Q: What does HSE06 hybrid DFT give for a slab cut parallel to the (110) plane of magnesium fluoride (with a thickness of about 10 Å)?
A: The electron affinity is 2.35 eV.

Task: estimate the HSE06 hybrid DFT result for the (001) surface of tetragonal ULiN2 (No. 141) (11.0 Å thick film) (remark: doubtful).
Answer: electron affinity 1.51 eV

Q: What does DFT-LDA give for the (11-20) surface of InScO3 (R3m) (3.4 Å film)?
A: The electron affinity is 3.76 eV.

Task: estimate the r2SCAN meta-GGA result for the (110) surface of Sr2MgBi2 (Cmc21) (14.1 Å film).
Answer: electron affinity 2.34 eV

Q: What does HISS give for the (11-20) surface of HgIn4As4Se (R3m) (8.6 Å film)?
A: The electron affinity is 3.97 eV.

Task: estimate the PBEsol+D3(BJ) result for the (010) surface of orthorhombic Ga3NP2 (No. 44) (5.5 Å thick film).
Answer: electron affinity 5.02 eV

Task: estimate the HSE06 hybrid DFT result for the (11-20) surface of rhombohedral PbHgO3 (No. 148) (11.6 Å thick film).
Answer: electron affinity 6.42 eV

Q: What does LAK give for the (100) surface of Al2BAs3 (Imm2) (11.2 Å film)?
A: The electron affinity is 4.18 eV.

Q: What does DFT-LDA give for a two-dimensional (2D) nanosheet of hexagonal nickel dioxide (No. 186) (3 layers thick)?
A: The electron affinity is 7.20 eV.

Task: estimate the DFT-LDA result for the (010) surface of orthorhombic Mg3S2Se (No. 71) (13.2 Å thick film).
Answer: electron affinity 3.27 eV

Q: What does r2SCAN meta-GGA give for the (001) surface of orthorhombic CdBaS2 (No. 62) (13.8 Å thick film)?
A: The electron affinity is 3.57 eV.

Q: What does DFT-LDA give for the (100) surface of tetragonal AgLi2NaI4 (No. 121) (6.6 Å thick film)?
A: The electron affinity is 3.08 eV.

Task: estimate the r2SCAN+rVV10 result for the (010) surface of NaMn3O6 (C2/m) (4.2 Å film).
Answer: electron affinity 5.32 eV

Task: estimate the SG4 result for the (100) surface of tetragonal CuCs2BrCl6 (No. 139) (3.7 Å thick film).
Answer: electron affinity 5.80 eV

Task: estimate the DFT (PBEsol) result for the (010) surface of orthorhombic Al2GaIn2As5 (No. 44) (6.2 Å thick film).
Answer: electron affinity 4.90 eV

Task: estimate the HISS result for a two-dimensional (2D) nanosheet of orthorhombic ordered In0.5Ga0.5Se (No. 25) (2 layers thick).
Answer: electron affinity 3.96 eV